Calculated properties

Fe2Co4Pd3Pt3 (Cm) by EAM (force field) -> polycrystalline shear modulus in the Voigt-Reuss-Hill approximation 61.62 GPa, Young's modulus (Voigt–Reuss–Hill average) 168.0 GPa, maximum zone-centre phonon frequency ω_max of the modelled cell 276.3 cm⁻¹, Hill-averaged Poisson ratio 0.363, polycrystalline P-wave velocity 4.650 km/s, transverse elastic wave velocity in the polycrystal 2.156 km/s
Pb5HgTe6 (C2/m, #12) by PET-MAD-S 1.6 (machine-learned potential) -> polycrystalline shear modulus in the Voigt-Reuss-Hill approximation 15.66 GPa, Young's modulus (Voigt–Reuss–Hill average) 41.36 GPa, Hill-averaged Poisson ratio 0.320, polycrystalline P-wave velocity 2.699 km/s, transverse elastic wave velocity in the polycrystal 1.388 km/s, Debye characteristic temperature from elastic data 142.7 K
La3Mn4Sn4 (Immm) by PET-OMat-S (machine-learned potential) (remark: not the ground state) -> polycrystalline shear modulus in the Voigt-Reuss-Hill approximation 32.33 GPa, Young's modulus (Voigt–Reuss–Hill average) 81.47 GPa, Hill-averaged Poisson ratio 0.260, polycrystalline P-wave velocity 3.807 km/s, transverse elastic wave velocity in the polycrystal 2.167 km/s, Debye characteristic temperature from elastic data 247.4 K
In3GaAl2N6 (C2) by PET-OMat-S+D3(BJ) (machine-learned potential) -> polycrystalline shear modulus in the Voigt-Reuss-Hill approximation 79.47 GPa, Young's modulus (Voigt–Reuss–Hill average) 203.5 GPa, Hill-averaged Poisson ratio 0.280, theoretical Vickers hardness (Hv, empirical model) 12.00 GPa, polycrystalline P-wave velocity 6.663 km/s, transverse elastic wave velocity in the polycrystal 3.681 km/s
In3AlP2Sb2 (Cmm2, #35) by MACE-MPA-0 (machine-learned potential) -> polycrystalline shear modulus in the Voigt-Reuss-Hill approximation 22.37 GPa, Young's modulus (Voigt–Reuss–Hill average) 59.05 GPa, maximum zone-centre phonon frequency ω_max of the modelled cell 362.9 cm⁻¹, Hill-averaged Poisson ratio 0.320, theoretical Vickers hardness (Hv, empirical model) 3.378 GPa, polycrystalline P-wave velocity 4.199 km/s
NaCuTiF6 (P312, #149) by PET-MAD-S 1.6 (machine-learned potential) -> polycrystalline shear modulus in the Voigt-Reuss-Hill approximation 23.42 GPa, Young's modulus (Voigt–Reuss–Hill average) 63.02 GPa, maximum zone-centre phonon frequency ω_max of the modelled cell 553.3 cm⁻¹, Hill-averaged Poisson ratio 0.345, polycrystalline P-wave velocity 5.127 km/s, transverse elastic wave velocity in the polycrystal 2.491 km/s
MgPb3S2Se2 (R3m, #160) by PET-MAD-S 1.6 (machine-learned potential) -> polycrystalline shear modulus in the Voigt-Reuss-Hill approximation 26.71 GPa, Young's modulus (Voigt–Reuss–Hill average) 69.10 GPa, elastic stiffness c11 83.47 GPa, elastic stiffness c12 37.36 GPa, elastic stiffness c13 43.14 GPa, elastic stiffness c33 88.18 GPa
BeAg2SiSe4 (I-4, #82) by PET-OMat-S (machine-learned potential) -> polycrystalline shear modulus in the Voigt-Reuss-Hill approximation 19.93 GPa, Young's modulus (Voigt–Reuss–Hill average) 53.44 GPa, elastic stiffness c11 80.69 GPa, elastic stiffness c12 48.40 GPa, elastic stiffness c13 45.83 GPa, elastic stiffness c33 66.00 GPa
RuNi8 (I4/mmm, #139) by PET-OMat-S (machine-learned potential) -> polycrystalline shear modulus in the Voigt-Reuss-Hill approximation 92.83 GPa, Young's modulus (Voigt–Reuss–Hill average) 240.5 GPa, elastic stiffness c11 350.7 GPa, elastic stiffness c12 84.95 GPa, elastic stiffness c13 157.4 GPa, elastic stiffness c33 264.3 GPa
Cs2AsF5 (I4mm, #107) by DFT (PBEsol) -> polycrystalline shear modulus in the Voigt-Reuss-Hill approximation 6.84 GPa, Young's modulus (Voigt–Reuss–Hill average) 18.08 GPa, elastic stiffness c11 24.14 GPa, elastic stiffness c12 10.24 GPa, elastic stiffness c13 13.52 GPa
Ta3MoSi2 (Fmm2, #42) by PET-OMat-S (machine-learned potential) -> polycrystalline shear modulus in the Voigt-Reuss-Hill approximation 108.4 GPa, Young's modulus (Voigt–Reuss–Hill average) 278.8 GPa, Hill-averaged Poisson ratio 0.286, polycrystalline P-wave velocity 5.461 km/s, transverse elastic wave velocity in the polycrystal 2.989 km/s, Debye characteristic temperature from elastic data 395.0 K
In5AlP6 (R3, #146) by PET-OMAD-S (machine-learned potential) -> polycrystalline shear modulus in the Voigt-Reuss-Hill approximation 31.00 GPa, Young's modulus (Voigt–Reuss–Hill average) 80.59 GPa, elastic stiffness c11 110.2 GPa, elastic stiffness c12 50.33 GPa, elastic stiffness c13 38.40 GPa, elastic stiffness c33 129.1 GPa
Sc2SbSe (C2/m, #12) by PET-MAD-S 1.6 (machine-learned potential) -> polycrystalline shear modulus in the Voigt-Reuss-Hill approximation 41.49 GPa, Young's modulus (Voigt–Reuss–Hill average) 103.4 GPa, Hill-averaged Poisson ratio 0.246, polycrystalline P-wave velocity 4.831 km/s, transverse elastic wave velocity in the polycrystal 2.805 km/s, Debye characteristic temperature from elastic data 326.4 K
YH2Cl (P6/mmm, #191) by DFT (PBEsol) -> polycrystalline shear modulus in the Voigt-Reuss-Hill approximation 23.27 GPa, Young's modulus (Voigt–Reuss–Hill average) 61.76 GPa, elastic stiffness c11 120.4 GPa, elastic stiffness c12 33.84 GPa, elastic stiffness c13 0.38 GPa, elastic stiffness c33 235.7 GPa
K2NiCl5 (I4mm, #107) by DFT (PBEsol) -> polycrystalline shear modulus in the Voigt-Reuss-Hill approximation 6.18 GPa, Young's modulus (Voigt–Reuss–Hill average) 16.37 GPa, elastic stiffness c11 24.92 GPa, elastic stiffness c12 11.52 GPa, elastic stiffness c13 12.28 GPa, elastic stiffness c33 19.49 GPa
Lu4Al3GaC4 (Cm, #8) by PET-MAD-S 1.6 (machine-learned potential) -> polycrystalline shear modulus in the Voigt-Reuss-Hill approximation 94.82 GPa, Young's modulus (Voigt–Reuss–Hill average) 218.4 GPa, maximum zone-centre phonon frequency ω_max of the modelled cell 669.0 cm⁻¹, mixing enthalpy with respect to Cmcm LuAlC and Cmcm LuGaC -2.287 meV atom⁻¹, Hill-averaged Poisson ratio 0.152, polycrystalline P-wave velocity 5.298 km/s
W3SeS4Te (Cm, #8) by PET-OMat-S+D3(BJ) (machine-learned potential) -> polycrystalline shear modulus in the Voigt-Reuss-Hill approximation 36.22 GPa, Young's modulus (Voigt–Reuss–Hill average) 90.32 GPa, maximum zone-centre phonon frequency ω_max of the modelled cell 414.4 cm⁻¹, mixing enthalpy with respect to Cm W3Se5Te and Cm W3S5Te -6.231 meV atom⁻¹, Hill-averaged Poisson ratio 0.247
Mo6Cr7 (R-3m, #166) by SevenNet-0 (machine-learned potential) -> polycrystalline shear modulus in the Voigt-Reuss-Hill approximation 51.78 GPa, Young's modulus (Voigt–Reuss–Hill average) 145.5 GPa, elastic stiffness c11 329.4 GPa, elastic stiffness c12 240.6 GPa, elastic stiffness c13 210.7 GPa, elastic stiffness c33 318.6 GPa
Cd2Hg8Se3STe6 (Pm, #6) by PET-MAD-S 1.6 (machine-learned potential) -> polycrystalline shear modulus in the Voigt-Reuss-Hill approximation 12.25 GPa, Young's modulus (Voigt–Reuss–Hill average) 33.42 GPa, maximum zone-centre phonon frequency ω_max of the modelled cell 224.3 cm⁻¹, mixing enthalpy with respect to R3m CdHg4Se2Te3 and R3m CdHg4S2Te3 0.483 meV atom⁻¹, Hill-averaged Poisson ratio 0.364, polycrystalline P-wave velocity 2.809 km/s
Ga6PSb4As (C2) by DFT (PBEsol) -> polycrystalline shear modulus in the Voigt-Reuss-Hill approximation 35.19 GPa, Young's modulus (Voigt–Reuss–Hill average) 87.77 GPa, maximum zone-centre phonon frequency ω_max of the modelled cell 340.6 cm⁻¹, mixing enthalpy with respect to C2 Ga6PAs5 and C2 Ga6PSb5 7.665 meV atom⁻¹, Hill-averaged Poisson ratio 0.247, theoretical Vickers hardness (Hv, empirical model) 5.314 GPa
Pt4NiCu4 (I4/mmm) by PET-OMat-S (machine-learned potential) -> polycrystalline shear modulus in the Voigt-Reuss-Hill approximation 55.91 GPa, Young's modulus (Voigt–Reuss–Hill average) 152.8 GPa, elastic stiffness c11 276.6 GPa, elastic stiffness c12 135.0 GPa, elastic stiffness c13 168.1 GPa, elastic stiffness c33 219.0 GPa
SrBiO3 (R3, #146) by MACE-MPA-0+D3(BJ) (machine-learned potential) -> polycrystalline shear modulus in the Voigt-Reuss-Hill approximation 34.44 GPa, Young's modulus (Voigt–Reuss–Hill average) 91.13 GPa, elastic stiffness c11 156.7 GPa, elastic stiffness c12 95.78 GPa, elastic stiffness c13 51.57 GPa, elastic stiffness c33 101.4 GPa
NbAu4 (I4/mmm) by PET-OMat-S (machine-learned potential) -> polycrystalline shear modulus in the Voigt-Reuss-Hill approximation 28.24 GPa, Young's modulus (Voigt–Reuss–Hill average) 79.46 GPa, elastic stiffness c11 189.1 GPa, elastic stiffness c12 108.2 GPa, elastic stiffness c13 130.3 GPa, elastic stiffness c33 167.0 GPa
Y3Mn2Ge7 (Cmmm, #65) by MACE-MPA-0 (machine-learned potential) -> polycrystalline shear modulus in the Voigt-Reuss-Hill approximation 41.89 GPa, Young's modulus (Voigt–Reuss–Hill average) 108.6 GPa, Hill-averaged Poisson ratio 0.297
RbKN6 (I422) by PET-OMat-S (machine-learned potential) -> polycrystalline shear modulus in the Voigt-Reuss-Hill approximation 9.27 GPa, Young's modulus (Voigt–Reuss–Hill average) 23.74 GPa, maximum zone-centre phonon frequency ω_max of the modelled cell 2133 cm⁻¹, mixing enthalpy with respect to I4/mcm KN3 and I4/mcm RbN3 3.867 meV atom⁻¹, Hill-averaged Poisson ratio 0.281, polycrystalline P-wave velocity 3.617 km/s
SrAg2S2 (I4/mmm, #139) by DFT (PBEsol) (remark: doubtful: it relaxed to a cell whose proportions differ from the given one's by over 8%) -> polycrystalline shear modulus in the Voigt-Reuss-Hill approximation 18.90 GPa, Young's modulus (Voigt–Reuss–Hill average) 51.96 GPa, Hill-averaged Poisson ratio 0.375
Ta4FeZn (P4/mcc, #124) by PET-OMat-S (machine-learned potential) -> polycrystalline shear modulus in the Voigt-Reuss-Hill approximation 61.56 GPa, Young's modulus (Voigt–Reuss–Hill average) 165.7 GPa, elastic stiffness c11 264.7 GPa, elastic stiffness c12 136.8 GPa, elastic stiffness c13 147.8 GPa, elastic stiffness c33 221.6 GPa
ScAl3N4 (P-43m, #215) by HSE06 hybrid DFT -> polycrystalline shear modulus in the Voigt-Reuss-Hill approximation 88.92 GPa, Young's modulus (Voigt–Reuss–Hill average) 231.1 GPa, mixing enthalpy with respect to F-43m AlN and F-43m ScN 88.43 meV atom⁻¹, Hill-averaged Poisson ratio 0.299, polycrystalline P-wave velocity 9.657 km/s, transverse elastic wave velocity in the polycrystal 5.170 km/s
Zr4AsN3 (Pm-3m) by PET-OMAD-S (machine-learned potential) -> polycrystalline shear modulus in the Voigt-Reuss-Hill approximation 103.0 GPa, Young's modulus (Voigt–Reuss–Hill average) 261.6 GPa, maximum zone-centre phonon frequency ω_max of the modelled cell 447.6 cm⁻¹, Hill-averaged Poisson ratio 0.270, polycrystalline P-wave velocity 6.773 km/s, transverse elastic wave velocity in the polycrystal 3.802 km/s
La2Lu4IrTe2 (Amm2, #38) by MACE-MPA-0 (machine-learned potential) -> polycrystalline shear modulus in the Voigt-Reuss-Hill approximation 24.20 GPa, Young's modulus (Voigt–Reuss–Hill average) 64.03 GPa, maximum zone-centre phonon frequency ω_max of the modelled cell 128.4 cm⁻¹, Hill-averaged Poisson ratio 0.323, polycrystalline P-wave velocity 3.124 km/s, transverse elastic wave velocity in the polycrystal 1.598 km/s
RbMgCrBr6 (P312, #149) by PET-OMat-S (machine-learned potential) -> polycrystalline shear modulus in the Voigt-Reuss-Hill approximation 6.97 GPa, Young's modulus (Voigt–Reuss–Hill average) 17.97 GPa, elastic stiffness c11 33.02 GPa, elastic stiffness c12 12.30 GPa, elastic stiffness c13 8.50 GPa, elastic stiffness c33 15.10 GPa
ZrCrAlC (P-6m2, #187) by MACE-MPA-0 (machine-learned potential) -> polycrystalline shear modulus in the Voigt-Reuss-Hill approximation 86.29 GPa, Young's modulus (Voigt–Reuss–Hill average) 218.3 GPa, elastic stiffness c11 237.1 GPa, elastic stiffness c12 78.57 GPa, elastic stiffness c13 129.0 GPa, elastic stiffness c33 265.5 GPa